First-principles data

Compound  Symmetry  Case  Functional  Remark  Vacuum work function [eV]
rhombohedral Mo5Ta2  R-3m, #166  (10-11)-oriented surface, 7.6 Å film  DFT-r2SCAN  -  3.97
tetragonal Pt2CoZr  I4/mmm, #139  (100)-oriented surface, 5.8 Å film  DFT-PBEsol  -  4.53
CoCu2Al2  I4mm  (110) surface, 6.3 Å film  DFT-PBEsol  -  4.80
tetragonal V2Sc  I4/mmm, #139  (110)-oriented surface, 9.0 Å film  DFT (LDA)  -  4.20
monoclinic SnSc5Te5  C2/m, #12  (100)-oriented surface, 6.1 Å film  DFT-HSE06  -  4.01
rhombohedral CuNiCo2  R3m, #160  (11-20)-oriented surface, 7.4 Å film  DFT-PBEsol  -  4.47
RhCu2  P-3m1  (0001) surface, 12.5 Å film  HSE12s  doubtful  4.72
orthorhombic Al2CoY  Cmcm, #63  (001)-oriented surface, 7.0 Å film  r2SCAN+rVV10+SOC  -  4.05
orthorhombic ordered Ta0.75Nb0.25P  Imm2, #44  (100)-oriented surface, 4.9 Å film  DFT-PBEsol  -  4.42
monoclinic PtNbGe  P2_1/m, #11  (010)-oriented surface, 5.8 Å film  HSE03  -  4.60
tetragonal RhFeSrAs2  I-4m2, #119  (100)-oriented surface, 4.0 Å film  r2SCAN+rVV10  -  4.57
TaV2N  C2/m  (010) surface, 8.7 Å film  DFT-PBEsol  -  4.43